DFT results

an α-In2Se3-type monolayer of In2Se3 in its polar form (the polar form is taken with its fourfold metal below and sixfold above, in an applied vertical field D/ε0, positive upward, atoms held fixed) was studied in LDA (remark: not checked against measurements), where its αzz/ε_0 (out-of-plane electronic polarizability per area, from the slope of potential step vs. field) equals 8.48 Å.
Within r²SCAN+rVV10, a 4-layer stack of BN in Ab Bc Ca Ab stacking (bottom-up stacking notation, uppercase anions, clamped-ion calculation in an external out-of-plane field D/ε0 (up is positive)) (remark: not checked against measurements) is found to have an αzz/ε_0 (out-of-plane electronic polarizability per area, from the slope of potential step vs. field) of 8.22 Å.